At the r2SCAN meta-GGA level, a randomly mixed alloy of Ti0.875Hf0.125O2 (Pbca, no. 61) shows an average titanium–oxygen nearest-neighbour (NN) separation of 1.97 Å and an average hafnium–oxygen nearest-neighbour (NN) separation of 2.06 Å.
At the r2SCAN+U level, a randomly mixed alloy of LaV0.5Sc0.5O3 (Pnma, no. 62) shows an average vanadium–oxygen nearest-neighbour (NN) separation of 2.03 Å and an average scandium–oxygen nearest-neighbour (NN) separation of 2.09 Å.
According to r2SCAN meta-GGA, a randomly mixed alloy of SrAg0.5Cu0.5As (P6_3/mmc, no. 194) has an average silver–arsenic nearest-neighbour (NN) separation of 2.61 Å and an average copper–arsenic nearest-neighbour (NN) separation of 2.46 Å.
According to r2SCAN+U, a randomly mixed alloy of NiMn0.25Cu0.75F6 (R-3, no. 148) has an average manganese–fluorine nearest-neighbour (NN) separation of 1.82 Å and an average copper–fluorine nearest-neighbour (NN) separation of 1.88 Å.
At the r2SCAN+rVV10 level, a randomly mixed alloy of Cu2Cd0.7Zn0.3GeTe4 (I-42m, no. 121) shows an average cadmium–tellurium nearest-neighbour (NN) separation of 2.82 Å and an average zinc–tellurium nearest-neighbour (NN) separation of 2.66 Å.
At the r2SCAN meta-GGA level, a randomly mixed alloy of Al0.254Rh0.746 (Fm-3m, no. 225) shows a ⟨d_NN(Al–Al)⟩ of 2.85 Å, an average aluminum–rhodium nearest-neighbour (NN) separation of 2.64 Å and a ⟨d_NN(Rh–Rh)⟩ of 2.71 Å.
At the r2SCAN meta-GGA level, a randomly mixed alloy of LaCu0.5Rh0.5Ge2 (Cmcm, no. 63) shows an average copper–germanium nearest-neighbour (NN) separation of 2.48 Å and an average rhodium–germanium nearest-neighbour (NN) separation of 2.47 Å.
At the r2SCAN meta-GGA level, a randomly mixed alloy of La0.65Y0.35NbO4 (C2/c, no. 15) shows an average lanthanum–oxygen nearest-neighbour (NN) separation of 2.49 Å and an average yttrium–oxygen nearest-neighbour (NN) separation of 2.39 Å.
According to r2SCAN meta-GGA, a randomly mixed alloy of BeTeS (3.1% S) (F-43m, no. 216) has an average beryllium–tellurium nearest-neighbour (NN) separation of 2.45 Å and an average beryllium–sulfur nearest-neighbour (NN) separation of 2.19 Å.
According to r2SCAN meta-GGA, a randomly mixed alloy of PdTe0.5Sb0.5 (P6_3/mmc, no. 194) has an average palladium–tellurium nearest-neighbour (NN) separation of 2.81 Å and an average palladium–antimony nearest-neighbour (NN) separation of 2.77 Å.
At the r2SCAN meta-GGA level, a randomly mixed alloy of Co2Mn0.75Hf0.25Sn (Fm-3m, no. 225) shows an average cobalt–manganese nearest-neighbour (NN) separation of 2.60 Å and an average cobalt–hafnium nearest-neighbour (NN) separation of 2.63 Å.
At the r2SCAN meta-GGA level, a randomly mixed alloy of CaAl2Ga2O7 (C2/c, no. 15) shows an average aluminum–oxygen nearest-neighbour (NN) separation of 1.77 Å and an average gallium–oxygen nearest-neighbour (NN) separation of 1.84 Å.
According to r2SCAN+U, a random alloy of GdTi0.875Sc0.125O3 (Pnma) has an average titanium–oxygen nearest-neighbour (NN) separation of 2.05 Å and an average scandium–oxygen nearest-neighbour (NN) separation of 2.09 Å.
At the r2SCAN meta-GGA level, a randomly mixed alloy of Zr0.625Hf0.375O2 (P2_1/c, no. 14) shows an average zirconium–oxygen nearest-neighbour (NN) separation of 2.16 Å and an average hafnium–oxygen nearest-neighbour (NN) separation of 2.15 Å.
According to r2SCAN+rVV10, a randomly mixed alloy of PbTeSe (88.6% Se) (Fm-3m, no. 225) has an average lead–tellurium nearest-neighbour (NN) separation of 3.18 Å and an average lead–selenium nearest-neighbour (NN) separation of 3.08 Å.
At the r2SCAN+rVV10 level, a randomly mixed alloy of CdSn0.9Si0.1P2 (I-42d, no. 122) shows an average tin–phosphorus nearest-neighbour (NN) separation of 2.51 Å and an average silicon–phosphorus nearest-neighbour (NN) separation of 2.28 Å.
At the r2SCAN+U level, a randomly mixed alloy of Y0.375Gd0.625TiO3 (Pnma, no. 62) shows an average yttrium–oxygen nearest-neighbour (NN) separation of 2.44 Å and an average gadolinium–oxygen nearest-neighbour (NN) separation of 2.47 Å.
At the r2SCAN meta-GGA level, a randomly mixed alloy of Hf0.95Sn0.05O2 (P2_1/c, no. 14) shows an average hafnium–oxygen nearest-neighbour (NN) separation of 2.15 Å and an average tin–oxygen nearest-neighbour (NN) separation of 2.15 Å.
According to r2SCAN meta-GGA, a randomly mixed alloy of Sc2S1.1Se1.9 (Fddd, no. 70) has an average scandium–sulfur nearest-neighbour (NN) separation of 2.60 Å and an average scandium–selenium nearest-neighbour (NN) separation of 2.70 Å.
According to r2SCAN meta-GGA, a randomly mixed alloy of Lu0.375Sc0.625VO4 (I4_1/amd, no. 141) has an average lutetium–oxygen nearest-neighbour (NN) separation of 2.31 Å and an average scandium–oxygen nearest-neighbour (NN) separation of 2.26 Å.
At the r2SCAN meta-GGA level, a random alloy of Fe0.25Mn0.75Pd (P4/mmm) shows a ⟨d_NN(Fe–Fe)⟩ of 2.83 Å, an average iron–manganese nearest-neighbour (NN) separation of 2.83 Å, an average iron–palladium nearest-neighbour (NN) separation of 2.69 Å, a ⟨d_NN(Mn–Mn)⟩ of 2.85 Å and an average manganese–palladium nearest-neighbour (NN) separation of 2.70 Å.
According to r2SCAN+rVV10, a randomly mixed alloy of Sn0.762Mo0.238S2 (P-3m1, no. 164) has an average tin–sulfur nearest-neighbour (NN) separation of 2.57 Å and an average molybdenum–sulfur nearest-neighbour (NN) separation of 2.47 Å.
At the r2SCAN+U level, a randomly mixed alloy of Ni0.75Mg0.25WO4 (P2/c, no. 13) shows an average nickel–oxygen nearest-neighbour (NN) separation of 2.07 Å and an average magnesium–oxygen nearest-neighbour (NN) separation of 2.08 Å.
According to r2SCAN meta-GGA, a randomly mixed alloy of Cu2Hg0.5Fe0.5GeS4 (I-42m, no. 121) has an average mercury–sulfur nearest-neighbour (NN) separation of 2.55 Å and an average iron–sulfur nearest-neighbour (NN) separation of 2.33 Å.
According to r2SCAN meta-GGA, a randomly mixed alloy of Cu2Zn0.25Mn0.75SiS4 (Pmn2_1, no. 31) has an average zinc–sulfur nearest-neighbour (NN) separation of 2.36 Å and an average manganese–sulfur nearest-neighbour (NN) separation of 2.42 Å.
At the r2SCAN+U level, a random alloy of CaCu3Mn3TiO12 (Im-3) shows an average manganese–oxygen nearest-neighbour (NN) separation of 1.91 Å and an average titanium–oxygen nearest-neighbour (NN) separation of 1.95 Å.
At the r2SCAN meta-GGA level, a randomly mixed alloy of (La0.75Y0.25)2BiO2 (I4/mmm, no. 139) shows an average lanthanum–oxygen nearest-neighbour (NN) separation of 2.37 Å and an average yttrium–oxygen nearest-neighbour (NN) separation of 2.24 Å.
At the r2SCAN+U level, a random alloy of GdV0.625Ti0.375O3 (Pnma) shows an average vanadium–oxygen nearest-neighbour (NN) separation of 2.06 Å and an average titanium–oxygen nearest-neighbour (NN) separation of 1.98 Å.
At the r2SCAN meta-GGA level, a randomly mixed alloy of PdTe0.25Bi0.75 (P6_3/mmc, no. 194) shows an average palladium–tellurium nearest-neighbour (NN) separation of 2.80 Å and an average palladium–bismuth nearest-neighbour (NN) separation of 2.86 Å.
At the r2SCAN meta-GGA level, a randomly mixed alloy of Mo3SeTe3 (R-3, no. 148) shows an average molybdenum–selenium nearest-neighbour (NN) separation of 2.62 Å and an average molybdenum–tellurium nearest-neighbour (NN) separation of 2.79 Å.
At the r2SCAN meta-GGA level, a randomly mixed alloy of Ti0.75Ta0.25Fe2 (P6_3/mmc, no. 194) shows a ⟨d_NN(Ti–Ti)⟩ of 2.95 Å, an average titanium–tantalum nearest-neighbour (NN) separation of 2.98 Å, an average titanium–iron nearest-neighbour (NN) separation of 2.83 Å, a ⟨d_NN(Ta–Ta)⟩ of 2.96 Å and an average tantalum–iron nearest-neighbour (NN) separation of 2.83 Å.
According to r2SCAN+U, a randomly mixed alloy of Ba2Mn0.5Zn0.5ReO6 (Fm-3m, no. 225) has an average manganese–oxygen nearest-neighbour (NN) separation of 2.16 Å and an average zinc–oxygen nearest-neighbour (NN) separation of 2.14 Å.